{"compound": "Rh2NiInB", "space_group": "P2/m", "system": "Se substituting for B, 1 in 6", "method": "r2SCAN+SOC", "ΔE_sub [eV]": 2.58}
{"compound": "orthorhombic ordered CdSe0.75Te0.25", "space_group": "Amm2, no. 38", "system": "S_Te center, 1 in 4", "method": "AM05", "remark": "doubtful: it includes the strain energy of another functional's geometry", "ΔE_sub [eV]": -0.87}
{"compound": "Ga2Al3O8", "space_group": "C2/m", "system": "N substituting for O (site 1 of 3), 1 in 16", "method": "SevenNet-0 (machine-learned potential)", "ΔE_sub [eV]": 4.80}
{"compound": "orthorhombic Ru2CoAl3", "space_group": "Fmmm, no. 69", "system": "Zn_Al center (next to 2 Co and 6 Ru), 1 in 12", "method": "DFT-HSE06", "remark": "doubtful: it includes the strain energy of another functional's geometry", "ΔE_sub [eV]": 2.01}
{"compound": "Ta7VC8", "space_group": "P-1", "system": "B substituting for C (site 4 of 4), 1 in 16", "method": "DFT-PBEsol", "ΔE_sub [eV]": 0.02}
{"compound": "orthorhombic Sr2SnO4", "space_group": "Cmce, no. 64", "system": "Ta_Sn center, 1 in 4", "method": "DFT-HSE06", "remark": "doubtful: it includes the strain energy of another functional's geometry", "ΔE_sub [eV]": -2.57}
{"compound": "cubic Cr3Ir", "space_group": "Pm-3n, no. 223", "system": "Ga_Ir center, 1 in 8", "method": "DFT-r2SCAN", "ΔE_sub [eV]": 0.03}
{"compound": "orthorhombic Au4InSn2", "space_group": "Pbam, no. 55", "system": "Ag_Au center (next to 2 Au, 2 In and 3 Sn), 1 in 16", "method": "MS1", "remark": "doubtful: it includes the strain energy of another functional's geometry", "ΔE_sub [eV]": 0.44}